{"formula": "β-Si3N4(0001) with 6.0 NH2 and 6.0 NH per nm²", "case": "band of the torsion of CH3 bonded to N (mixed with the torsion of CH3 bonded to C; 2 modes per cell) at the reacting site after the step N-H* + Hf(NEtMe)4 → N-Hf(NEtMe)3* + HNEtMe, 1.5 nm² cell", "xc": "r²SCAN+rVV10", "remark": "the product may have lower forms; less sure, as it couples to atoms that were held", "contribution of the assigned motion to the band [%]": 36}
{"formula": "H-terminated Si(110) (apart from the reaction site)", "case": "band of the bend of SiH bonded to three Si (mixed with the bend of SiH bonded to Ge and two Si; one mode per cell) at the reacting site before the step SiH2Cl2(g) → SiHCl2* + H* (at two bonded surface atoms (bare Ge and bare Ge)), cell covering 1.3 square nanometres", "xc": "r²SCAN+rVV10", "contribution of the assigned motion to the band [%]": 75}
{"formula": "amorphous SiO2 with 4.1 OH/nm²", "case": "band of the antisymmetric Si-Cl stretch of Cl bonded to Si (mixed with the motion of the slab's own bonds; the higher in wavenumber of 2 such; one mode per cell) at the reacting site after the step O-H* + SiCl4 → O-SiCl3* + HCl, cell covering 1.5 square nanometres", "xc": "r²SCAN+rVV10", "remark": "one small patch, and a learned potential made the glass; the product may have lower forms; less sure, as it couples to atoms that were held", "contribution of the assigned motion to the band [%]": 69}
{"formula": "hydroxyl-terminated α-Al2O3(0001) (15.3 μ-OH/nm²)", "case": "band of the Hf-O stretch of O bonded to C and Hf (mixed with the motion of the slab's own bonds; one mode per cell) at the reacting site after the step O-H* + Hf(OMe)4 → O-Hf(OMe)3* + MeOH, cell covering 1.4 square nanometres", "xc": "r²SCAN+rVV10", "remark": "the product may have lower forms; less sure, as it couples to atoms that were held", "contribution of the assigned motion to the band [%]": 41}